Computed values

| Formula | Symmetry | Method | Result |
|---|---|---|---|
| tetragonal Al3Ir2Fe | P4/mmm, no. 123 | AM05 | DOS spin polarization near EF -18.58 %; maximum local spin moment 0.117 μ_B |
| Ag2Cu2O3 | I41/amd | r2SCAN | DOS spin polarization near EF 10.99 % |